orthorhombic MnReB2 (No. 26)
functional: r2SCAN
remark: with spin-orbit coupling
energy above competing phases: 44 meV/atom

MgRhTe (F-43m)
functional: r2SCAN+rVV10
remark: with spin-orbit coupling
energy above competing phases: 102 meV/atom

monoclinic MoEr2O6 (No. 13)
functional: r2SCAN
energy above competing phases: -34 meV/atom

monoclinic Ti12La2Ba9O36 (No. 8)
functional: r2SCAN
energy above competing phases: 23 meV/atom

orthorhombic Zr2PbCaO6 (No. 26)
functional: r2SCAN
remark: with spin-orbit coupling
energy above competing phases: 34 meV/atom

orthorhombic Fe6GeTe6S2 (No. 21)
functional: r2SCAN
energy above competing phases: 17 meV/atom
states at Fermi level: 0.06 per eV per atom

tetragonal Zn2Ag3NaSi2Se8 (No. 81)
functional: r2SCAN
energy above competing phases: 15 meV/atom

tetragonal Si16BC14N (No. 111)
functional: r2SCAN
energy above competing phases: 42 meV/atom

tetragonal NbTiO4 (No. 119)
functional: r2SCAN
energy above competing phases: 45 meV/atom
states at Fermi level: 0.44 per eV per atom

monoclinic ordered In0.8Ga0.2N (No. 4)
functional: r2SCAN+rVV10
energy above competing phases: 15 meV/atom

2H-WTe2 (No. 194)
functional: r2SCAN+rVV10
remark: with spin-orbit coupling
energy above competing phases: 58 meV/atom

GaAlGe2Si4Te2 (R3m)
functional: r2SCAN+rVV10
energy above competing phases: 29 meV/atom

LiMg2Sc2AsS4 (C2/m)
functional: r2SCAN+rVV10
energy above competing phases: 71 meV/atom

Mg2HfZr3N6 (C2)
functional: r2SCAN
energy above competing phases: 44 meV/atom

hexagonal InTe (No. 194)
functional: r2SCAN+rVV10
energy above competing phases: 61 meV/atom
states at Fermi level: 0.31 per eV per atom

Bi2GaO5 (Cmc21)
functional: r2SCAN+rVV10
remark: with spin-orbit coupling
energy above competing phases: 105 meV/atom

V3Os5CuGe (R3m)
functional: r2SCAN
remark: with spin-orbit coupling
energy above competing phases: 54 meV/atom

trigonal SrLiPO4 (No. 159)
functional: r2SCAN
energy above competing phases: 12 meV/atom

W2B3 (R-3m)
functional: r2SCAN+rVV10
energy above competing phases: 91 meV/atom
states at Fermi level: 0.33 per eV per atom

tetragonal W2TaN (No. 129)
functional: r2SCAN
remark: with spin-orbit coupling
energy above competing phases: 71 meV/atom

orthorhombic BaMgTe2O6 (No. 62)
functional: r2SCAN
energy above competing phases: 39 meV/atom

tetragonal In4Au3Cs (No. 123)
functional: r2SCAN
remark: with spin-orbit coupling
energy above competing phases: 52 meV/atom

tetragonal ZnW2VNbTi2 (No. 107)
functional: r2SCAN
energy above competing phases: 47 meV/atom

monoclinic SnSr3Se2S2 (No. 8)
functional: r2SCAN+rVV10
energy above competing phases: 19 meV/atom

CsRbHfWB2O9 (P21)
functional: r2SCAN
energy above competing phases: 28 meV/atom

ZnSiAs2 (I212121)
functional: r2SCAN+rVV10
energy above competing phases: 18 meV/atom

rhombohedral InAuO2 (No. 166)
functional: r2SCAN+rVV10
remark: with spin-orbit coupling
energy above competing phases: 54 meV/atom

BaZn2N2 (I41/amd)
functional: r2SCAN
energy above competing phases: 66 meV/atom

rhombohedral Zn8MgCa5O2N8 (No. 166)
functional: r2SCAN
energy above competing phases: 31 meV/atom

orthorhombic In4Te2S (No. 58)
functional: r2SCAN+rVV10
energy above competing phases: 28 meV/atom

cubic CoNb (No. 221)
functional: r2SCAN
energy above competing phases: -48 meV/atom
states at Fermi level: 0.37 per eV per atom

tetragonal AlHg2CuTe4 (No. 121)
functional: HSE06
energy above competing phases: 10 meV/atom